DFT results

thermal ALD of Rh on Rh(111) from Rh(Me-amd)(CO)2, then O3, then H2, doses: 10 Pa for 2 s then 100 Pa for 10 s then 100 Pa for 10 s, with 5 s purges, Me-amd: N,N'-dimethylacetamidinate by a mean-field microkinetic model on RPBE//rev-vdW-DF2 (worse than guessing on published processes) (remark: this model missed its lab check; depends on steps whose barriers are unknown; the model has no sink for the precursor's carbon, so any that stays limits growth; unlimited, CVD-like growth from an endless supply of gas) => net Rh GPC at 300 °C 47 atoms/nm²